Calculations on Sc2InN3 in I4/mmm ((001) plane strained biaxially by -0.5%) with DFT (PBE) yield a lattice constant a of 3.220 Å, a lattice constant c of 13.89 Å, a density of 5.692 g/cm³, a mean distance to the nearest neighbour of 2.238 Å, a shortest distance from In to its first shell of neighbours of 2.277 Å and a longest distance from In to its first shell of neighbours of 2.387 Å.